Computed values

* gas-phase reaction Pt(dmae)2 → Pt(dmae) + dmae, dmae: 2-dimethylaminoethoxo: a collision-limit estimate on PBE0-D3(BJ) (remark: not checked against measurements) log10 of the upper limit to the high-pressure-limit rate constant (s⁻¹) at 200 °C -31.1, log10 of the upper limit to the high-pressure-limit rate constant (s⁻¹) at 300 °C -21.6, log10 of the upper limit to the high-pressure-limit rate constant (s⁻¹) at 400 °C -15.0
* surface reaction SiI2_ads → SiI_ads + I_ads on NiSi(111), Ni/Si termination: harmonic transition-state theory on RPBE//rev-vdW-DF2 (remark: the saddle has no imaginary mode on a rigid slab; the surface itself rearranges; the barrier may be too low, as DFT didn't follow the whole path) log10 of the reverse rate coefficient in s⁻¹ per surface site at 300 °C, for unit coverages of the reacting species 3.9, log10 of the reaction probability per incident gas molecule at 300 °C 0.0
* delta-AuSn (space group P63/mmc): r2SCAN (remark: not checked against measurements) Au-s fraction of the projected DOS at the Fermi energy 5 %, Au p-orbital share of the PDOS at EF 5 %, Au d-state weight in the summed PDOS at EF 14 %, Sn-s fraction of the projected DOS at the Fermi energy 13 %, Sn p-orbital share of the PDOS at EF 62 %
* a 6-atom Cu cluster on bare β-Si3N4(0001), unreacted with the surface: PBEsol (remark: the same calculation in r2SCAN+rVV10 missed its lab check; the surface is metastable, as it has a lower form) energy of the heaped or upright form less the flat-lying form 0.11 eV
* out-diffusion of carbon at the (110) face of tungsten, 1.8 C atoms/nm², from the most stable subsurface site within 2.15 Å of the surface to the most stable surface site: rev-vdW-DF2 overall electronic energy barrier (w/o ZPVE) 1.01 eV, zero-point energy correction to the barrier -0.04 eV, pre-exponential factor k0 of the rate coefficient at 300 °C 8.9e+12 s⁻¹
* clean (101)-oriented anatase-type TiO2 surface, Hf atom (in Cl2Hf; bonded to 2 Cl, and to 4 O of the surface) of the adsorbed product of the step HfCl3* → HfCl2* + Cl* (earlier: HfCl4 dissociates at its bond to Cl), surface coverage 0.86 nm⁻²: PBEsol ΔSCF on r2SCAN+rVV10 geometries (remark: its lab check passed, but had no case like this; its calibration, in a metal, may not carry over; the product may have lower forms; less sure for a transition metal in a compound) Hf 4f7/2 BE (vs. E_vac of the adsorbate-free surface, one-point calibration to experiment) 21.86 eV
* AlP (space group F-43m), intrinsic stacking fault on (111), repeated every 44 Å: HSE06 on r2SCAN geometries calculated band gap of the perfect crystal 2.281 eV
* gas-phase dissociation ScCp → Sc + Cp: r2SCAN-D4//ωB97X-D3(BJ) (remark: not checked against measurements) BDE(0 K) 3.94 eV
* Gd,Nb co-doped antipolar orthorhombic Pbca HfO2 with 12.5% Gd and 12.5% Nb on the cation sites, 0 GPa, Hf24Gd4Nb4O64 quasirandom supercell, single configuration: LDA (remark: not checked against measurements) total energy relative to the ferroelectric orthorhombic phase (Pca21) -13.2 meV per formula unit
* a-HfO2 (6.7 OH/nm²), reaction OH* + Si(nBu)(OH)3 → C4H11O3Si* + H2O (Si(nBu)(OH)3 = butyltrihydroxysilane), slab cell with a surface area of 1.19 nm²: optB88-vdW//r2SCAN+rVV10 (remark: r2SCAN+rVV10 missed its lab check on barriers; a lower path may exist; one patch of a glass that a learned potential made) activation barrier relative to the adsorbed state 0.47 eV, transition-state level, with the zero of energy at the separated reactants -1.45 eV
* vitreous La2Si2O7, reaction Si-O + H2O → Si-OH + H-O of one molecule with one Si-O bond, at one typical 1.64 Å bond of the attacked SiO4 unit, leaving O shared by 1 Si and 2 La, its other bonds at 95° and 118° to this one: r2SCAN+rVV10 (remark: not checked against measurements; a learned potential made the glass; other bonds change too; the search is unsure in glasses with a metal) pre-reaction complex (PRC) formation energy from the free gas molecule and the empty glass host -0.36 eV
* vitreous MgSiO3, reaction Mg-O + H2O → Mg-OH + H-O of one molecule with one Mg-O bond, single 1.91 Å bond chosen for low ETS, 5 O around the attacked Mg, 1 Si and 2 Mg around the leaving O, whose other bonds make 88° and 170° with this one: r2SCAN+rVV10 (remark: a learned potential made the glass; other bonds change too) zero-point vibrational energy correction for the pre-reactive complex with respect to the separated molecule and glass 0.13 eV